formula & space group & case & functional & remark & emission bandwidth at 0 K for hole capture by a center of charge -1 [eV] \\
\hline
monoclinic hafnium oxide & #14 & C$_{\mathrm{i}}$ center, net spin 0 μB at charge 0 and 1 μB at charge -1, in a metastable form at charge -1 & DFT-HSE06 & one charge is never the lowest (negative U); the host also self-traps holes; such values missed their lab check & 0.59 \\